Q: What does r2SCAN+rVV10 give for the etch step (*N)3Si(OH) + H2O(g) + H2O(g) → (*N)2Si(OH)2 + *NH + H2O(g) (H2O breaking the Si-N back bond, with a second H2O as the proton's relay) on NH2/NH-terminated a-Si3N4 (4.3 NH2 nm⁻², 4.3 NH nm⁻²) (Si center, neighbors before reaction O (1.65 Å), N (1.74 Å), N (1.75 Å) and N (1.77 Å), scission of the 1.75 Å bond, 1.16 nm² cell) (remark: one patch of a glass that a learned potential made; one site of one small amorphous model; the surface is metastable, as it has a lower form)?
A: The lower limit of the transition-state imaginary vibrational frequency is 913 cm-1.